Calculated properties

Task: estimate the DFT (PBEsol) result for Li4ClF3 (Pm-3m) (remark: doubtful: the cell and its end members may not have kept one structure).
Answer: LiF–LiCl mixing energy (Fm3̄m endmembers as reference) 162.8 meV per atom

Q: What does DFT (PBE) give for Li₂ClF (#123)?
A: The LiF–LiCl mixing energy (Fm3̄m endmembers as reference) is 165.2 meV per atom.